Ir on Ge's site in diamond-cubic Ge (Fd-3m) was studied in r2SCAN with HSE06 band edges (remark: an unsure finite-size correction; unreliable, as a larger cell changes the relaxation energy greatly; this method missed its lab check on levels), where its average vibrational quantum for hole capture by a center of charge -1 equals 19 meV. Palladium replacing silicon in zinc-blende GeSi (F-43m, No. 216) was studied in r2SCAN with HSE06 band edges (remark: unreliable, as a larger cell changes the relaxation energy greatly), where its average vibrational quantum for hole capture by a center of charge -1 equals 30 meV. Aluminum in an interstitial position in In4AsP3 (P-43m, No. 215) (ordered phase of the alloy) was studied in r2SCAN+rVV10 with HSE06 band edges (remark: a lower state may be missing; an unsure finite-size correction; unreliable, as a larger cell changes the relaxation energy greatly), where its average vibrational quantum for hole capture by a center of charge +2 equals 31 meV. Within hybrid DFT (HSE06), C on Al's site in AlSb (F-43m) (remark: unreliable, as a larger cell changes the relaxation energy greatly; this method missed its lab check on levels) is found to have an average phonon energy for electron capture in charge state +1 of 32 meV.